Simulation summary

Task: estimate the PET-OMat-S (machine-learned potential) result for Cd2BaS3 [Cmmm] (under 2 GPa).
Answer: V/N 27.3 A^3/atom

Q: What does r2SCAN meta-GGA give for a 2D form of HfS3 (strained +0.8% along both in-plane axes)?
A: The ΔE vs. the undeformed cell is 1.115 meV per atom and the average in-plane stress (tensile positive) is 1.087 N/m.

Q: What does PBE0@PBE give for a sheet of W4Se7S (remark: doubtful)?
A: The valence band maximum below the vacuum level is 5.63 eV.

Q: What does MACE-MPA-0+D3(BJ) (machine-learned potential) give for SnGeSiN4 [P2_1/m]?
A: The V/N is 13.1 A^3/atom.

Task: estimate the GGA-PBEsol result for VTi3Si3Ge [Pm].
Answer: E_f -0.52 eV/atom

Q: What does PET-OMAD-S (machine-learned potential) give for SiGe [P3m1] (+3.6% biaxial strain in the (0001) plane)?
A: The minimum optical phonon frequency ω_min at the Γ point (imaginary modes negative) is 63.99 cm⁻¹.

Task: estimate the DFT-LDA result for InNi2Sb [Pmn2_1] (-1.5% [001] uniaxial strain).
Answer: density of states N(E) averaged over approximately EF ± 0.2 eV 0.381 states/eV per atom, ΔE vs. the undeformed cell 0.605 meV per atom and longitudinal stress in uniaxial tension (+) or compression (−) -0.680 GPa

Task: estimate the GGA-PBEsol result for C15 Zn2Mg.
Answer: mass density 5.390 g/cm^3, average nearest-neighbour interatomic distance 2.713 Å, lattice parameter a 7.257 Å and average distance from the Mg site to its 16 nearest neighbors 3.042 Å
When Zn2Mg (η', distorted Ni2In (B8_2) type, P21/m) is measured, the density is 4.34 g/cm³ (density from lattice constants, precipitate in Al-Zn-Mg alloy, electron diffraction).